First-principles data

DFT (r2SCAN) gives InGa3AlN5 (R3m) (remark: without LO-TO splitting) a highest zone-center phonon of 786 cm⁻¹.
SevenNet-0 (machine-learned potential) gives Nb2AlN (R-3m) (remark: doubtful: it relaxed to a cell whose proportions differ from the given one's by over 8%; without LO-TO splitting) a highest zone-center phonon of 577 cm⁻¹.
rev-vdW-DF2 predicts that ZrTaRh2 (P4/mmm) (remark: without LO-TO splitting) has a highest zone-center phonon of 187 cm⁻¹.
B3LYP predicts that Mg4HgZnTe6 (P3m1) (remark: without LO-TO splitting) has a highest zone-center phonon of 271 cm⁻¹.